| Crystal | Symmetry | System | Functional | Remark | Result | experimental value |
|---|---|---|---|---|---|---|
| ZrHf3C4 | Pmmm, #47 | - | PBEsol | - | Debye temperature (elastic) 576.1 K | - |
| NiAuSn2 | P-3m1 | - | LDA | without LO-TO splitting | highest optical phonon frequency at Γ 232 cm^-1 | - |
| Hf2ZnCu | P4/mmm | - | PET-OMAD-S (machine-learned potential) | without LO-TO splitting | highest optical phonon frequency at Γ 170 cm^-1 | - |
| CrBaF6 | R-3m, #166 | under biaxial strain of -0.5% in the (0001) plane | MVS | - | density of states N(E) averaged over approximately E_F ± 0.2 eV 0.841 states/eV per atom; spin polarization P close to the Fermi level 100 %; largest single-site spin moment (m_max) 2.057 Bohr magnetons | - |
| AlIn5N3P3 | P3m1, #156 | - | HSE06 | - | density of states N(E) averaged over approximately E_F ± 0.4 eV 0.038 states/eV per atom; Voigt–Reuss–Hill shear modulus 41.71 GPa; Hill-averaged Young's modulus 109.4 GPa; elastic constant C11 151.6 GPa; elastic constant C12 66.82 GPa; elastic constant C13 61.55 GPa | - |
| AlRuZr6C4 | P-6m2, #187 | - | rev-vdW-DF2 | - | calculated energy gap 0.00 eV | - |
| AlCuY | P-62m, #189 | - | LDA | doubtful: it includes the strain energy of another functional's geometry | ΔE_f -0.49 eV per atom | - |
| Mn2LiIO6 | R3, #146 | - | LDA | - | largest single-site spin moment (m_max) 4.085 Bohr magnetons | - |
| AgIr2Cd3 | P4/mmm, #123 | - | MS-PBEl | - | calculated energy gap 0.00 eV | - |
| Ni2Y2CSi2 | C2/m, #12 | pressurized to 1.5 GPa | PET-OMat-S (machine-learned potential) | - | V/N 15.3 Å³ per atom | - |
| Ga3AlN4 | Cm, #8 | - | r2SCAN | - | ρ_calc 5.429 g/cm^3; nearest-neighbor distance averaged over all atoms 1.919 Å; lattice constant a 11.66 Å; b lattice parameter 3.167 Å; c-axis lattice parameter 5.483 Å; conventional unit-cell parameter β 118.0 ° | - |
| InAg3Au2 | P-6m2, #187 | - | r2SCAN | - | bulk resistivity × MFP, c direction 12.51 10⁻¹⁶ Ω m² | - |
| Nb4C2SeSTe2 | Cm, #8 | under biaxial strain of +1% in the (100) plane | r2SCAN+D3(BJ) | - | min. optical phonon freq. at Γ (imag. as negative) 94.66 cm^-1 | - |
| BeMgGe2P4 | I-4, #82 | - | MS1 | - | directionally averaged hole effective mass (harmonic mean) 0.351 m0 | - |
| Pd4W | I4/m, #87 | - | r2SCAN+rVV10 | - | density of states N(E) averaged over approximately E_F ± 0.4 eV 0.640 states/eV per atom | - |
| CuAlSTe | I212121 | - | r2SCAN | - | lattice constant a 5.676 Å; b lattice parameter 5.689 Å; c-axis lattice parameter 11.20 Å; ρ_calc 4.594 g/cm^3; nearest-neighbor distance averaged over all atoms 2.389 Å; average distance between S and its 4 nearest neighbours 2.334 Å | - |
| GaRh2Ti | I4/mmm, #139 | - | HISS | - | calculated energy gap 0.00 eV | - |
| CuAl2-type iron digermanide | - | ε_[001] = -2.4%, uniaxial | TM | - | magnetic moment 0.44 μB/atom | - |
| AlSiCN | P3m1, #156 | - | PET-OMAD-S (machine-learned potential) | - | V/N 10.4 Å³ per atom | - |
| NiPt4Co | P4/mmm, #123 | - | HISS | doubtful: the run may have ended in a false, metastable or unconverged electronic or spin state | min. optical phonon freq. at Γ (imag. as negative) -138.4 cm^-1 | - |
| Si4GeSn3 | P-43m, #215 | - | PBEsol | - | B_0 65 GPa | - |
| Zn3Sc2O6 | R3m | - | r2SCAN | - | directionally averaged hole effective mass (harmonic mean) 1.152 m0 | - |
| AlB2-type HfB2 | P6/mmm | - | PBEsol | - | ΔE_f -1.08 eV per atom | formation enthalpy -336.1 kJ/mol (298 K) |
| AlGa3N2Sb2 | Cm, #8 | - | r2SCAN | - | min. optical phonon freq. at Γ (imag. as negative) 55.11 cm^-1 | - |
| TeSe3O8 | Ama2 | -2% uniaxial strain along [010] | HSE06+D3(BJ) | - | calculated minimum vertical band gap 4.879 eV; E_strained − E_unstrained 0.596 meV/atom; σ (uniaxial, tension positive) -0.658 GPa | - |
| PbSnZn2Sb4 | I-4, #82 | pressurized to 3 GPa | HSE06 | - | V/N 30.5 Å³ per atom | - |
| PdPtAg10 | C2/m | - | HSE06 | - | V/N 17.1 Å³ per atom | - |
| Sr4SnTe5 | R-3m | - | PBEsol | - | calculated minimum vertical band gap 1.383 eV | - |
| K2CsI3 | P-3m1, #164 | - | PBEsol | without LO-TO splitting | highest optical phonon frequency at Γ 123 cm^-1 | - |
| Zn2La2AsSbO2 | P4mm, #99 | under biaxial strain of +0.8% in the (001) plane | MACE-MPA-0 (machine-learned potential) | without LO-TO splitting | highest optical phonon frequency at Γ 414 cm^-1 | - |
| NbZrGe2Sb2 | P4mm, #99 | -3% (001) biaxial strain, out-of-plane dimension fixed | PBEsol | - | calculated energy gap 0.00 eV | - |
| NbMoPt6Zn4 | I4/mmm | - | PET-MAD-S 1.6 (machine-learned potential) | - | Voigt–Reuss–Hill shear modulus 74.74 GPa; Hill-averaged Young's modulus 197.1 GPa; highest phonon frequency at q = 0 for the cell used in the calculation 219.0 cm^-1; formation energy referenced to the P4/mmm phases of MoPt3Zn2 and NbPt3Zn2 -5.901 meV/atom; Poisson's ratio from the Hill-averaged bulk and shear moduli 0.319; v_L (polycrystal) 4.293 km s⁻¹ | - |